Simulation summary

DFT-PBEsol predicts that La3N2S (space group P-3m1, #164) has a DOS within ~0.4 eV of EF of 0.263 states/eV per atom.
DFT-PBEsol predicts that the (11-20) surface of KICl2 (space group P63/mmc) (7.5 Å film) has a calculated Eg of 2.06 eV.
DFT-r2SCAN predicts that a Mn_Nb center in CuAu-type NbIr (on 1 of 16 sublattice sites) has a lattice parameter a of 2.852 Å, a lattice parameter c of 3.852 Å, an average bond length at the dopant site (12 nearest neighbors) of 2.714 Å and a change in average atomic volume of -1.070 %.
DFT (LDA) gives the (11-20) surface of Bi2AsS (space group R-3m) (8.0 Å film) a calculated Eg of 0.00 eV.
r²SCAN+SOC predicts that a Hg_In center in HfPdIn (space group P31m, #157) (on 1 of 9 sublattice sites) (remark: doubtful: it includes the strain energy of another functional's geometry) has a substitutional energy of 0.25 eV.
DFT (LDA) predicts that WMo2VS8 (space group P3m1, #156) has a DOS within ~0.4 eV of EF of 0.216 states/eV per atom, a spin polarisation in the vicinity of the Fermi level of -3.71 % and a max. atomic spin moment ms of 0.338 μB.
DFT-HSE06 predicts that a neutral Zn_i center in CdZnSSe (space group Pm, #6) (32-atom simulation cell) has a calculated energy gap between occupied and unoccupied states of 0.575 eV.
DFT-PBEsol predicts that Ge substituting for In (11-fold site) in PdIn2 (space group C2/m) (1 in 24) has a DOS within ~0.4 eV of EF of 0.375 states/eV per atom.